Lu2Pd6Sc3Y in Immm by r2SCAN+D3(BJ)-ATM → average volume per atom 19.0 Å3/atom
K2PbSeTe in P21/m by HSE06 hybrid DFT → average volume per atom 41.8 Å3/atom
NiCu2AgAl in Pm by DFT (PBEsol) → average volume per atom 13.0 Å3/atom
Zr2TaNb3N2 in Imma by DFT (PBEsol) → average volume per atom 15.0 Å3/atom